Computed values

- Ag₅CuSn₂ (space group Pm, no. 6): r2SCAN a 7.887 Å, b lattice parameter 4.683 Å, length of lattice vector c 7.910 Å, ∠(a, c) of the conventional cell 97.51 deg
- W3MoS2Se6 (space group Pm): PBE+D3(BJ) a 5.620 Å, b lattice parameter 3.248 Å, length of lattice vector c 12.66 Å